Computed values

Task: estimate the r²SCAN result for Sm-type elemental gadolinium.
Answer: energy of formation 0.0 eV/atom